DFT results

Compound, System, Method, Remark, Smallest pseudocubic lattice constant [Å], Intermediate pseudocubic lattice parameter [Å], "max(apc, bpc, cpc) [Å]"
"antipolar orthorhombic (Pbca) HfO2 with Al on 12.5% of the cation sites and compensating vacancies on 3.12% of the O sites, with the dopants filling adjacent cation planes in turn, normal to the polar phase's b axis", "stress-free, Hf28Al4O62 cell", r2SCAN+rVV10, not checked against measurements, 4.937, 5.016, 5.185